PBEsol at r²SCAN's lattice predicts that Al on In's site next to N on O's site in bixbyite In2O3 (space group Ia-3) (charge +2, C1 symmetry) has a bond length r(N–O) in the defect centre of 1.362 Å and a mean Al–O distance (defect Al to 2 O neighbours) of 1.868 Å.
DFT-r2SCAN gives nitrogen replacing oxygen in cubic scandia (charge state +2, C1 symmetry) a bond length r(N–O) in the defect centre of 1.381 Å and a net integrated spin magnetization of 1 Bohr magnetons.
HSE06 at r²SCAN's lattice predicts that the nitrogen-lanthanum pair (N<sub>O</sub>–La<sub>Hf</sub>) in ordered Hf<sub>0.5</sub>Zr<sub>0.5</sub>O<sub>2</sub> (space group Pc) (polar orthorhombic phase, alternating Hf and Zr (001) planes, 0 charge state, 4-fold coordinated O site, C1 symmetry) has a bond length r(N–O) in the defect centre of 1.494 Å.
HSE06 at r²SCAN's lattice gives N on O's site next to Sn on Hf's site in monoclinic HfO2 (space group P21/c) (charge +2, at a 3-fold site of O, C1 symmetry) a bond length r(N–O) in the defect centre of 1.381 Å.